Formula; System; Theory; Remark; ΔE_rxn for the ligand-uptake step [eV]
clean amorphous Al₂O₃ surface; reaction Al(acnac)2* + Hacnac(g) → Al(acnac)3* + H* (on O) (acnac = 4-iminopent-2-en-2-olate) at a top Al atom (originally bonded to 3 O), 1.11 nm² cell; r2SCAN+rVV10; "not checked against measurements; a state may be metastable; crowded by its periodic images; one patch of a glass that a learned potential made"; -1.08